Simulation summary

formula; case; theory; remark; result
amorphous SiO2 of low density; one NO molecule; r²SCAN on r²SCAN+rVV10 geometries; "not checked against measurements; the glass is a bond-switching model; the search can miss sites where the gas takes an electron or reacts"; solution energy at the most stable site (relative to the free gas, negative if bound, median of 5 cells) -0.13 eV
amorphous-phase TiO2; one N2 molecule; r²SCAN+rVV10; "not checked against measurements; a learned potential made the glass"; "solution energy at the most stable site (relative to the free gas, negative if bound, median of 5 cells) 1.07 eV; median solution energy over 5 cells with zero-point correction (most favourable site in each, relative to the free gas, negative if bound) 1.13 eV"
amorphous-phase ZrO2; one triplet O2 molecule; rev-vdW-DF2 on r²SCAN+rVV10 geometries; "not checked against measurements; a learned potential made the glass; the search can miss sites where the gas takes an electron or reacts; in some cells the gas is partly an ion, which semilocal DFT favours, or some of the gas's spin passes to the glass"; solution energy at the most stable site (relative to the free gas, negative if bound, median of 5 cells) 0.88 eV
amorphous ZnSnO3; one H2O molecule; PBE0-D3(BJ) on r²SCAN+rVV10 geometries; "not checked against measurements; a learned potential made the glass; for the intact gas, which may also react with the glass; in some cells the energy may include a settling of the glass, or a lower site may be missing"; solution energy at the most stable site (relative to the free gas, negative if bound, median of 3 cells) -0.44 eV
amorphous-phase LaAlO3; one Ne atom; PBE0-D3(BJ) on r²SCAN+rVV10 geometries; "not checked against measurements; a learned potential made the glass; in some cells a structure isn't fully relaxed, or a lower site may be missing"; solution energy at the most stable site (relative to the free gas, negative if bound, median of 5 cells) 0.44 eV
amorphous-phase Ta3N5; one He atom; PBE0-D3(BJ) on r²SCAN+rVV10 geometries; "not checked against measurements; a learned potential made the glass; in some cells counted from a lower form of the glass"; solution energy at the most stable site (relative to the free gas, negative if bound, median of 5 cells) 0.19 eV
organosilicate glass (SiCOH) with CH3/Si = 1 (Si22C22O33H66 model); one NO molecule; PBE0-D3(BJ) on r²SCAN+rVV10 geometries; "not checked against measurements; the glass is a bond-switching model; the search can miss sites where the gas takes an electron or reacts"; solution energy at the most stable site (relative to the free gas, negative if bound, median of 5 cells) -0.21 eV
amorphous-phase GeS2; one HCl molecule; PBE0-D3(BJ) on r²SCAN+rVV10 geometries; "not checked against measurements; a learned potential made the glass; for the intact gas, which may also react with the glass"; solution energy at the most stable site (relative to the free gas, negative if bound, median of 5 cells) -0.45 eV
amorphous As2Se3; one H2O molecule; PBE0-D3(BJ) on r²SCAN+rVV10 geometries; "not checked against measurements; a learned potential made the glass"; solution energy at the most stable site (relative to the free gas, negative if bound, median of 5 cells) -0.56 eV
amorphous HfO2; one triplet O2 molecule; PBE0-D3(BJ) on r²SCAN+rVV10 geometries; "not checked against measurements; a learned potential made the glass; the search can miss sites where the gas takes an electron or reacts; in some cells the gas is partly an ion, which semilocal DFT favours, or some of the gas's spin passes to the glass"; solution energy at the most stable site (relative to the free gas, negative if bound, median of 5 cells) 1.61 eV